Formula  Space group  System  Method  Square root of the one-axis MSD of lithium atoms at 0 K calculated with r²SCAN+U [Å]  Square root of the one-axis MSD of lithium atoms at 298 K calculated with r²SCAN+U [Å]
LiCo2O4  P2/m  element: Li  harmonic phonons (r2SCAN+U, with PBEsol+U's Born charges)  0.0993  0.151